{"compound": "free-standing (100) slab of polar orthorhombic (Pca21) HfO2 with 12 cation layers", "system": "polar axis ∥ c, adsorbate-free", "method": "r2SCAN+rVV10", "remark": "not checked against measurements", "mean surface M–(μ_2-O) bond distance [angstrom]": 2.01, "Bader partial charge averaged over surface oxygen atoms bridging 2 cations [e]": -1.27, "mean surface M–(μ_3-O) bond distance [angstrom]": 2.07, "Bader partial charge averaged over surface oxygen atoms bridging 3 cations [e]": -1.30, "mean surface M–(μ_4-O) bond distance [angstrom]": 2.22, "Bader partial charge averaged over surface oxygen atoms bridging 4 cations [e]": -1.34}
{"compound": "a free-standing (-111) film of 3 cation layers cut from monoclinic (P21/c) ZrO2", "system": "in-plane lattice relaxed, with areas as cut, bare", "method": "r2SCAN+rVV10", "remark": "not checked against measurements", "mean surface M–(μ_2-O) bond distance [angstrom]": 1.97, "Bader partial charge averaged over surface oxygen atoms bridging 2 cations [e]": -1.20, "mean surface M–(μ_3-O) bond distance [angstrom]": 2.13, "Bader partial charge averaged over surface oxygen atoms bridging 3 cations [e]": -1.33, "mean surface M–(μ_4-O) bond distance [angstrom]": 2.19, "Bader partial charge averaged over surface oxygen atoms bridging 4 cations [e]": -1.36}